With HSE06, we obtain for V_O defect in the interface region of a-ZrO2 on a-Al2O3 (site in the amorphous ZrO2 film, 2.0 Å off interface 1, CN = 3 (Zr)) (remark: one site in one model; this method missed its lab check) an isotropic Zr-91 hyperfine coupling constant of the atom with the largest spin density, charge state +1 of -205.6 MHz.
With HSE06, we obtain for a missing oxygen atom near the interface of o-Hf0.5Zr0.5O2(100) on a-Al2O3 (0.8 Å into the orthorhombic Hf0.5Zr0.5O2 from interface 1, at a site bonded to 1 Al + 1 Hf + 1 Zr) (remark: one site in one model; this method missed its lab check) an isotropic Zr-91 hyperfine coupling constant of the atom with the largest spin density, charge state +1 of -92.9 MHz.